| compound | space group | functional | longitudinal speed of sound in a polycrystal [km/s] | transverse speed of sound in a polycrystal [km/s] | elastic Debye temperature [K] |
|---|---|---|---|---|---|
| orthorhombic Rh6SnPb intermetallic | Cmmm, #65 | HSE06 | 4.941 | 2.344 | 316.6 |
| cubic Zr4Au4AlGa3 intermetallic | P-43m, #215 | PBEsol | 4.599 | 2.376 | 290.9 |
| W2Ir3RhAl2 | I4mm | PBEsol | 5.640 | 3.254 | 446.6 |
| rock-salt BaTe | - | HSEsol+SOC | 3.322 | 1.888 | 179.5 |